Calculated properties

According to r2SCAN, a neutral cadmium vacancy (V_Cd) (site 2 of 5) in monoclinic PbCd5S2Se4 in Cm (pure-element reservoirs, 36-atom supercell) has a formation energy of 2.21 eV.

According to MACE-MPA-0 (machine-learned potential), a neutral Rh vacancy in a sheet of RhTeCl (36-atom cell, from the pure elements) has a formation energy of 1.07 eV.

According to HSE06, a neutral Zr-on-Fe antisite (next to 4 Fe and 6 Ga) in ZrFe5Ga7 in Cm (26-atom cell, from the pure elements) (remark: doubtful: it includes the strain energy of another functional's geometry) has a formation energy of 1.25 eV.

At the SevenNet-l3i5 (machine-learned potential) level, a neutral gallium vacancy (V_Ga) (6-fold site) in monoclinic MgZnGa4O8 in C2/m (pure-element reservoirs, 28-atom supercell) shows a formation energy of 8.39 eV.

At the r2SCAN level, a neutral As-on-P antisite (site 2 of 7) in In7AlP7As in Pm (32-atom cell, from the pure elements) shows a formation energy of 0.06 eV.

According to PET-MAD-S 1.6 (machine-learned potential), neutral titanium on the zinc site (Ti_Zn) in trigonal Ti6ZnAs2 in P31m (pure-element reservoirs, 54-atom supercell) has a formation energy of 0.85 eV.

According to LDA, neutral aluminum on the indium site (Al_In) in rhombohedral In3GaAl2N6 in R3 (pure-element reservoirs, 24-atom supercell) (remark: doubtful: it includes the strain energy of another functional's geometry) has a formation energy of -3.22 eV.

At the SevenNet-0 (machine-learned potential) level, a neutral chromium self-interstitial (Cr_i) in monoclinic CsCr5Se8 in C2/m (pure-element reservoirs, 28-atom supercell) shows a formation energy of 0.82 eV.

According to PBEsol, a neutral La-on-In antisite (12-fold site) in LaCoIn5 in P4/mmm (28-atom cell, from the pure elements) has a formation energy of 1.09 eV.

According to HSE06, a neutral Ag interstitial in Sr5Ag3 in Fmmm (32-atom cell, Sr-rich) (remark: doubtful: it includes the strain energy of another functional's geometry) has a formation energy of 1.08 eV.

At the rev-vdW-DF2 level, a neutral Ir vacancy in IrNiSe4 in C2/m (36-atom cell, from the pure elements) (remark: doubtful: it includes the strain energy of another functional's geometry) shows a formation energy of 1.29 eV.

At the r2SCAN level, a neutral Al vacancy (next to 9 Al and 3 Cu) in TiCuAl2 in P1 (36-atom cell, from the pure elements) shows a formation energy of 1.46 eV.

According to PBEsol, a neutral indium vacancy (V_In) (site 2 of 3) in tetragonal In6P2As3Sb in P-4m2 (pure-element reservoirs, 24-atom supercell) has a formation energy of 2.07 eV.

According to PET-MAD-S 1.6 (machine-learned potential), neutral niobium on the germanium site (Nb_Ge) in tetragonal NbGeAs in P4/nmm (pure-element reservoirs, 24-atom supercell) has a formation energy of 1.98 eV.

At the PBEsol level, a neutral barium vacancy (V_Ba) in orthorhombic ordered Ba0.5Sr0.5Ge in Pmc21 (pure-element reservoirs, 32-atom supercell) shows a formation energy of 2.24 eV.

According to SevenNet-0 (machine-learned potential), a neutral hafnium vacancy (V_Hf) (next to 6 N) in trigonal Hf8C3N3S2 in P-3m1 (pure-element reservoirs, 48-atom supercell) has a formation energy of 2.32 eV.